Calculated properties

Formula & Symmetry & Case & Functional & Remark & Result \\
\hline
NbB$_{2}$ & No. 191 & rhodium interstitial migration & optB86b-vdW on r²SCAN geometries & not checked against measurements & in-plane migration barrier, (001) plane 3.38 eV; upper bound on the migration barrier for three-dimensional diffusion 3.61 eV; dissolution energy of Rh at the rate-limiting saddle point (reference: bulk rhodium) 9.31 eV; energy of the true interstitial relative to the lowest-energy configuration, in which it occupies a host site 3.29 eV; migration barrier for purely interstitial diffusion, without occupying a host lattice site 0.15 eV \\
V$_{2}$AlC & No. 194 & titanium interstitial migration & HSE06 on r²SCAN geometries & not checked against measurements; a hybrid on so coarse a k-mesh is unreliable in a metal & in-plane migration barrier, (001) plane 1.70 eV \\
diffusion of the pair of substitutional Mn and a vacancy on Al sites in bulk θ-CuAl2 & - & - & DFT (r2SCAN) & not checked against measurements & migration barrier E$_{m}$ 0.83 eV \\
rutile GeO2 & P42/mnm & W migration by the vacancy mechanism, path: the lowest for long-range travel along one line, on Ge's site, paired with a vacancy of Ge, charge -2 & hybrid DFT (HSE06) & not checked against measurements & diffusion barrier 4.63 eV; migration volume (positive if pressure raises the barrier) 7.7 Å³; dE_m/dε for in-plane biaxial strain, (001) plane (ε > 0 in tension) -143 meV/%; strain sensitivity of the diffusion (migration) barrier, ∂E$_{m}$/∂ε, uniaxial stress along [100], tension positive -39 meV/% \\